orthorhombic Al₂B₃N₅ (space group Imm2) by LDA => cell volume per atom 7.4 Å3/atom